DFT results

r²SCAN+rVV10 gives monoclinic ordered In0.25Ga0.75Te (P2/m) a bulk modulus K of 22 GPa.